crystal, symmetry, case, functional, volume [Å³/atom]
hexagonal LaNi2In, #194, -, r2SCAN, 20
trigonal Sc3Ni2Cu, #164, -1.6% biaxial strain in the (0001) plane, HSE06, 16
monoclinic SrNi2In2, #12, -, PET-OMat-S (machine-learned potential), 22
tetragonal Ti4RuAu, #123, -, SCAN, 16
triclinic TaVZr2Se8, #2, -, r2SCAN+rVV10, 24
monoclinic Pb5H10N2Te2, #15, at 6 GPa, r2SCAN+rVV10, 15
orthorhombic TiTe3Se, #40, -, PBEsol, 26
tetragonal Pt3Pd5, #119, -, PBEsol, 15
In6PSb5, Pmm2, -, PET-OMAD-S (machine-learned potential), 33
tetragonal ScNi2Ga7, #139, -, SevenNet-0 (machine-learned potential), 16
VIr3Ga2, P4/mmm, at 5 GPa, SevenNet-l3i5 (machine-learned potential), 14
tetragonal VMo5Ge2, #115, -, TM, 15